DFT results

According to r2SCAN on HSE06 geometries, phosphorus substituting for silicon adjacent to phosphorus substituting for silicon (PSi–PSi) in O4SiZr (I41/amd) (charge +1, spin 1/2, about Cs symmetry, nucleus: O with 1 Si at 1.61 Å and 2 Zr at 2.18 to 2.21 Å, 2.18 Å from the atom with the most spin) (remark: this charge is never the stable one; the sign means little, as η is near 1) has a ¹⁷O nuclear quadrupole coupling e²Qq/h of 2.47 MHz. According to r2SCAN ΔSCF on r2SCAN+rVV10 geometries, a C atom (bonded to O and Co; one of 6 alike) of gaseous dicobalt octacarbonyl (Co2(CO)8) (isolated gas-phase molecule) has a C 1s binding energy (referenced to the vacuum level, calibrated to one measured line) of 293.85 eV, an EB(C 1s) − EB(C 1s of C bonded to 4 H in gas-phase CH4) of 3.01 eV, an initial-state contribution to the C 1s core-level shift relative to C bonded to 4 H in gas-phase CH4 of 4.58 eV and a final-state contribution to the C 1s core-level shift relative to C bonded to 4 H in gas-phase CH4 of -1.57 eV. According to r2SCAN+rVV10, hafnium substituting for aluminum (HfAl) in AlGaSb2 (P-4m2) (ordered alloy) has a number of unpaired electrons per defect of charge +1 of 0.0, a number of unpaired electrons per defect of charge 0 of 1 and a local magnetic moment on the Hf atom in charge state 0, within its PAW sphere of 0.44 μ_B. At the BEEF-vdW on rev-vdW-DF2 geometries level, an ordered monolayer of the amine C10H6F17N (R-NH2 → RNH2*, R = 1H,1H,2H,2H-perfluorodecyl) on clean Ta(110) (remark: this kind of calculation missed its lab check) shows a most stable coverage by energy per molecule (among 2.61, 3.26 and 3.72) of 2.61 molecules/nm². At the DFT (PBEsol) level, interstitial F at the metastable form of the coincidence interface of Si-terminated NiSi2(111) with N-terminated TiN(111) (one solute atom per 0.88 nm², matched at 7:12 surface cells, rotated by 10.9°, TiN strained by -2.8% and -2.8%) (remark: the same calculation in r2SCAN missed its lab check; an idealized interface, with no sites tried inside the TiN; the clean interface may be only metastable; the fracture surfaces are metastable; the conductor would break within itself first) shows a Rice-Wang change in work of separation per solute atom, solute on the NiSi2 fracture surface (negative if embrittling) of -2.29 eV. According to HISS, a silicon-on-carbon antisite adjacent to an interstitial fluorine atom (Si_C–F_i) in 4H-CSi (C_h site, net magnetic moment 1 μB when the charge is 0 and 0 μB when it is -1) (remark: one charge is never the lowest (negative U); such values missed their lab check) has a Franck–Condon relaxation energy in charge state 0 after a vertical transition from charge state -1 of 0.65 eV, a Huang-Rhys parameter for charge state 0, from the relaxed geometry of charge state -1 of 13, an effective vibrational quantum ħΩ at charge 0 along the generalized coordinate Q between charge states 0 and -1 of 48 meV, a Franck–Condon relaxation energy in charge state -1 after a vertical transition from charge state 0 of 0.80 eV, a Huang-Rhys parameter for charge state -1, from the relaxed geometry of charge state 0 of 14 and an effective vibrational quantum ħΩ at charge -1 along the generalized coordinate Q between charge states 0 and -1 of 54 meV. According to ωB97M-V//ωB97X-D3(BJ), the gas-phase ligand exchange MoF6 + GeH4 → MoHF5 + GeH3F (remark: not checked against measurements) has a ΔrH(298 K) of 57.6 kJ mol⁻¹, a reaction free energy ΔG at 100 °C and 1 bar of 43.8 kJ mol⁻¹, a reaction free energy ΔG at 200 °C and 1 bar of 40.2 kJ mol⁻¹, a reaction free energy ΔG at 300 °C and 1 bar of 36.6 kJ mol⁻¹ and a reaction free energy ΔG at 400 °C and 1 bar of 33.1 kJ mol⁻¹. At the optB88-vdW on rev-vdW-DF2 geometries level, an ordered monolayer of the alkyne C12H5F17 (R-C≡CH → RCC* + ½ H2, R = 1H,1H,2H,2H-perfluorodecyl) on uncoated RuAl(110) substrate (coverage 2.66 molecules nm⁻², 1 per surface cell) (remark: this kind of calculation missed its lab check; r2SCAN+rVV10's magnetism here may be an artefact; such changes were mostly too negative; noisy by about 0.05 eV) shows a ΔΦ of 0.66 eV. According to r2SCAN meta-GGA, an O atom (bonded to 2 Ga and 1 Zn; 3.34 Å from the defect) at an O vacancy (charge +2; the missing O was bonded to 3 Ga; nearest metals Ga at 1.7 Å, Ga at 2.4 Å, Ga at 2.7 Å, Ga at 2.9 Å and Ga at 3.2 Å) in amorphous ternary oxide containing gallium and zinc in a mole ratio of 5 to 1 (remark: such values missed their lab check; a learned potential made the glass) has an electric quadrupole coupling constant C_Q of the O-17 nucleus of 4.68 MHz and a quadrupolar asymmetry of 0.65. According to LC-ωPBE-D3(BJ)/SMD//B3LYP-D4, neutral hydrolysis of the Hf–N bond of HfF3-NH2 (a model cluster for the oxidized hafnium nitride surface) in water (3 extra explicit H2O, pure water, hydrolysis reaction) (remark: this method missed its lab check; the metal has fewer neighbors than in many solids, so may react far more easily than its film; the metal may hold too few waters; ωB97M-V's barriers on metals are below measured ones) has a Δ‡G at 25 °C (greatest increase from the reactants or any preceding local minimum) of 49.5 kJ mol⁻¹ and a log10(k_Eyring/s⁻¹) per bond at 25 °C in pure water of 4.1. At the PBE0-D3(BJ)/SMD//B3LYP-D4 with no outer waters and a literature proton hydration energy level, the aqueous equilibrium [Mg(C6H4O2)(H2O)4] ⇌ [Mg(C6H4O2)(OH)(H2O)2]⁻ + H2O + H⁺ (ligand, in any protonation state: catecholate) (remark: the same calculation in ωB97M-V/SMD missed its lab check; the method's mean absolute error on like measurements is 4.1 log units) shows a −log₁₀ Ka (T = 25 °C) of 15.5. At the optB88-vdW//rev-vdW-DF2 level, the splitting of surface-bound NiF2 into surface-bound NiF and one fluorine adatom on the nickel/silicon-terminated (010) face of NiSi (b the shortest axis, c the longest) (remark: the same calculation in rev-vdW-DF2 missed its lab check) shows a forward activation barrier from the adsorbed reactant of 0.10 eV.